Compound	Symmetry	Theory	Mean atoms-in-molecules (AIM) charge on Pu [e]	Mean atoms-in-molecules (AIM) charge on Am [e]	Mean atoms-in-molecules (AIM) charge on O [e]
plutonium americium oxide PuAm2O6	P-3m1, trigonal	r2SCAN+U	2.52	2.35	-1.20